DFT results

Task: estimate the r2SCAN with the coupling to phonons result for rhombohedral Hf5Ga2C3 (R-3m).
Answer: electronic heat capacity coefficient γ_el (r2SCAN functional) 6.71 mJ/(mol K²)

Q: What does r2SCAN meta-GGA give for KNdO2 (R-3m)?
A: The crystallographic density D_x is 5.04 g/cm3 and the signed distance to the hull of all other phases (positive above) is -122 meV/atom.
In experiments on KNdO2 (R-3m), the density is 5.15 g/cm³ (α-NaFeO2 type, powder, directly measured, not X-ray density).

Q: What does TASK give for orthorhombic Si2Se3 (Pnma)?
A: The theoretical band-gap energy is 0.71 eV.

Task: estimate the Boltzmann equation in the hybrid HSE06 result for monoclinic TlCa2IrO6 (C2/m) (remark: without scattering by spins).
Answer: κ_L anisotropy (max/min) at 300 K from the HSE06 phonon BTE 6.30, smallest eigenvalue of κ_lat (HSE06, phonon BTE, T = 300 K) 1.49 W/m·K and orientation-averaged phonon thermal conductivity at 300 K calculated with the HSE06 hybrid functional 4.59 W/m·K

Q: What does r2SCAN meta-GGA give for monoclinic Fe7Ni3(40-1) surface (C2/m)?
A: The work function is 4.40 eV.

Task: estimate the HSE06 hybrid DFT result for rhombohedral ZnAlPS (R3m).
Answer: theoretical direct gap E_g^dir 3.12 eV

Task: estimate the r2SCAN meta-GGA result for monoclinic ZrTi5N4 (C2/m).
Answer: degree of cancellation of the positive thermal expansivity contribution by negative-γ phonon modes at T = 300 K (r2SCAN meta-GGA) 0.00 % and mean linear thermal expansion coefficient at 300 K within the full quasi-harmonic approximation (r2SCAN) 6.4 ppm/K

Q: What does HSE06+D3 give for hexagonal NaSnN (P63mc)?
A: The theoretical band-gap energy is 1.98 eV.